Calculations on Ru substituting for Rh in Hf2Ti3Rh (R-3m) (1 in 4) with r²SCAN yield a density of states within about 0.4 eV of the Fermi level of 1.215 states/eV per atom.
With LDA, we obtain for a substitutional Sr impurity at the Ba site in BaAg2BiAs (No. 129) (1 in 8) a density of states within about 0.4 eV of the Fermi level of 0.273 states/eV per atom.
With HSE06, we obtain for a neutral O self-interstitial in MnO2 (No. 58) (24-atom cell) a density of states within about 0.4 eV of the Fermi level of 0.000 states/eV per atom, a net spin moment of the cell of 0.000 μB and a largest spin moment on one atom of 2.656 μB.
Calculations on a substitutional Co impurity at the Sb site in famatinite Cu3SbS4 (No. 121) (1 in 4) with r²SCAN yield a density of states within about 0.4 eV of the Fermi level of 0.420 states/eV per atom, a spin polarisation near the Fermi level of 5.02 % and a largest spin moment on one atom of 1.948 μB.
Calculations on Cl substituting for O in ZrTi2PdO (I4/mcm) (1 in 6) with PBEsol yield a density of states within about 0.4 eV of the Fermi level of 0.838 states/eV per atom.
With PBEsol, we obtain for a substitutional As impurity at the Ge site (next to 3 Ge and 1 Sn) in Sn3Ge2 (No. 8) (1 in 12) a density of states within about 0.4 eV of the Fermi level of 0.149 states/eV per atom.
With WC, we obtain for Au substituting for Cu in Zr2CuS4 (I41/amd) (1 in 4) a density of states within about 0.4 eV of the Fermi level of 0.386 states/eV per atom.
Calculations on a substitutional Ni impurity at the Rh site in C15 LaRh2 (1 in 16) with LDA (remark: doubtful: the average over energy may be far from the value at the Fermi level itself, and can even change the other way) yield a density of states within about 0.4 eV of the Fermi level of 0.658 states/eV per atom.
Calculations on Zn substituting for Pt (4-fold site) in Pd3Pt2NiGe3 (Pm) (1 in 8) with TM yield a density of states within about 0.4 eV of the Fermi level of 0.214 states/eV per atom.
Calculations on a substitutional Fe impurity at the Ni site in ScNi4Cd (No. 216) (1 in 16) with PBEsol yield a density of states within about 0.4 eV of the Fermi level of 0.799 states/eV per atom, a spin polarisation near the Fermi level of -12.77 %, a net spin moment of the cell of 3.375 μB and a largest spin moment on one atom of 2.351 μB.
Calculations on VSnS2Se2 (No. 164) with LDA yield a density of states within about 0.4 eV of the Fermi level of 0.391 states/eV per atom, a spin polarisation near the Fermi level of 62.47 % and a largest spin moment on one atom of 1.344 μB.
Calculations on Pb substituting for Mg in MgRh2Bi4 (R-3m) (1 in 4) with MS-B86bl yield a density of states within about 0.4 eV of the Fermi level of 0.495 states/eV per atom.
Calculations on a neutral Cu vacancy defect in Ti2Ir2CoCuAl2 (No. 115) (32-atom cell) with r²SCAN yield a density of states within about 0.4 eV of the Fermi level of 0.489 states/eV per atom, a spin polarisation near the Fermi level of 32.71 %, a net spin moment of the cell of 5.138 μB and a largest spin moment on one atom of 1.448 μB.
With PBEsol, we obtain for a neutral Rh vacancy defect (next to 8 Rh and 4 Zn) in IrRh6Zn (No. 123) (32-atom cell) a density of states within about 0.4 eV of the Fermi level of 1.101 states/eV per atom.
With BEEF-vdW, we obtain for a neutral Si vacancy defect (next to 2 Ir and 7 Ti) in Ti3Ir2Si3 (No. 63) (48-atom cell) a density of states within about 0.4 eV of the Fermi level of 0.688 states/eV per atom.
Calculations on TaV3Pt4 (No. 42) with r2SCAN+D3(BJ) yield a density of states within about 0.4 eV of the Fermi level of 0.875 states/eV per atom and an energy of mixing from VPt and TaPt in the Pmma structure of 2.259 meV/atom.